Calculated properties

1. amorphous InGaZnO4 (a-InGaZnO4), In atom (bonded to 5 O; 3.83 Å from the defect) at interstitial H (charge +1; as a hydroxyl; nearest metals Ga at 2.5 Å, Ga at 2.6 Å, In at 2.6 Å, Ga at 2.9 Å and Zn at 3.1 Å): HSE06 on r²SCAN geometries (remark: such values missed their lab check, which had only other elements; a learned potential made the glass) ¹¹⁵In NQCC (C_Q) 224 MHz